Computed values

| Compound | Symmetry | Method | Result |
|---|---|---|---|
| MnAlCr4S8 | F-43m | r2SCAN meta-GGA | shear modulus 39.5 GPa; Young's modulus 103 GPa; Poisson ratio 0.30; density 3.58 g/cm³; hydrostatic bulk modulus 87.8 GPa; universal anisotropy index 0.23 |
| Mn$_{2}$VGe | P4/mmm | r2SCAN meta-GGA | volume 14 Å³/atom |
| LaNiIrGe$_{2}$ | P4/nmm | HSE06 hybrid DFT | calculated band gap 0.0 eV |
| C14H12ClCoN11 | P21 | r2SCAN+rVV10 | gap slope with pressure -16.8 meV/GPa; calculated gap slope with log volume 0.23 eV; calculated least direct gap slope with log volume 0.28 eV; log moment slope with log volume -0.02; hydrostatic bulk modulus 13.6 GPa |
| MgInBi | Pnma | r2SCAN+rVV10 | wavelength (dip in reflectance) 480 nm; reflectance (dip in reflectance) 56 % |
| CoRe$_{2}$O$_{8}$ | P$\bar{3}$m1 | r2SCAN+U+rVV10 | mean Bader charge (Co) 1.59 e; mean Bader charge (Re) 2.97 e; mean Bader charge (O) -0.94 e |
| Sr2Pt4ZnSn3 | P-4m2 | r2SCAN meta-GGA | states at the Fermi level per eV per atom of its element (Sr 4d) 0.46; states at the Fermi level per eV per atom of its element (Pt 5d) 0.30; states at the Fermi level per eV per atom of its element (Zn 3d) 0.008; states at the Fermi level per eV per atom of its element (Sn 5s) 0.056; states at the Fermi level per eV per atom of its element (Sn 5p) 0.60 |
| Ag$_{4}$AuF$_{5}$ | Immm | r2SCAN meta-GGA | net moment 0.0 μB/atom |